As measured, AgBr (Fm-3m) has a Poisson's ratio of 0.399 (rock salt, single crystal, 300 K, Hill average of measured single-crystal constants, ultrasonic pulse), a longitudinal speed of sound of 2.9 km/s and a Debye temperature of 140 K (calorimetric). At the PBE+D3 level, bromargyrite (AgBr) shows a Poisson's ratio from the Hill-averaged bulk and shear moduli of 0.400, a longitudinal acoustic velocity (polycrystalline average) of 2.945 km/s, a polycrystalline shear wave velocity of 1.205 km/s and a Debye temperature from elastic constants of 140.7 K. According to DFT (PBEsol), rock-salt InN (with the lattice vectors of HfN) (remark: doubtful) has a Poisson's ratio from the Hill-averaged bulk and shear moduli of 0.284 and a longitudinal acoustic velocity (polycrystalline average) of 6.956 km/s. According to r2SCAN meta-GGA, fluoroperovskite CsCaF₃ has a Poisson's ratio from the Hill-averaged bulk and shear moduli of 0.267, a longitudinal acoustic velocity (polycrystalline average) of 4.852 km/s, a polycrystalline shear wave velocity of 2.738 km/s and a Debye temperature from elastic constants of 342.6 K. As measured, ScN (Fm-3m) has a Debye temperature of 721 K. According to DFT (PBEsol), rock-salt ScN has a Poisson's ratio from the Hill-averaged bulk and shear moduli of 0.191, a longitudinal acoustic velocity (polycrystalline average) of 9.978 km/s, a polycrystalline shear wave velocity of 6.165 km/s and a Debye temperature from elastic constants of 905.2 K. According to vdW-DF-C09, HfCd₂ (Fd3̄m, cubic) has a Poisson's ratio from the Hill-averaged bulk and shear moduli of 0.291, a longitudinal acoustic velocity (polycrystalline average) of 4.073 km/s, a polycrystalline shear wave velocity of 2.209 km/s and a Debye temperature from elastic constants of 269.4 K. According to revPBE, Ga3InN4 (P-43m) has a Poisson's ratio from the Hill-averaged bulk and shear moduli of 0.268, a theoretical Vickers hardness (Hv, empirical model) of 12.00 GPa, a longitudinal acoustic velocity (polycrystalline average) of 6.477 km/s, a polycrystalline shear wave velocity of 3.645 km/s and a Debye temperature from elastic constants of 511.1 K. According to r2SCAN+D3(BJ), SrS (Fm3̄m, cubic) (with the lattice vectors of SrSe) has a Poisson's ratio from the Hill-averaged bulk and shear moduli of 0.164, a longitudinal acoustic velocity (polycrystalline average) of 4.640 km/s, a polycrystalline shear wave velocity of 2.943 km/s and a Debye temperature from elastic constants of 308.7 K. According to DFT (PBE), Pt₂Y (Fd3̄m, cubic) has a Poisson's ratio from the Hill-averaged bulk and shear moduli of 0.299, a longitudinal acoustic velocity (polycrystalline average) of 4.420 km/s, a polycrystalline shear wave velocity of 2.368 km/s and a Debye temperature from elastic constants of 295.6 K.